{"formula": "CoCu5", "sg": "P-3m1", "case": "Pd-for-Cu substitution (PdCu) (site 1 of 3), 20% Pd", "xc": "rSCAN", "electronic density of states near the Fermi level (within about 0.4 eV) [states/eV per atom]": 0.517, "spin polarization near EF [%]": -40.08, "net spin magnetisation per cell [μ_B]": 2.173, "largest local spin magnetic moment μ_spin [μ_B]": 2.056}
{"formula": "SnSi7Ge3C5", "sg": "Cm", "xc": "DFT (PBE)", "electronic density of states near the Fermi level (within about 0.4 eV) [states/eV per atom]": 0.138}
{"formula": "Mo", "xc": "optB88-vdW", "electronic density of states near the Fermi level (within about 0.4 eV) [states/eV per atom]": 0.672}
{"formula": "ordered CdS0.5Se0.5", "sg": "P4/mmm", "case": "As-for-S substitution (AsS), 25% As", "xc": "DFT (PBE)", "remark": "doubtful", "electronic density of states near the Fermi level (within about 0.4 eV) [states/eV per atom]": 0.311}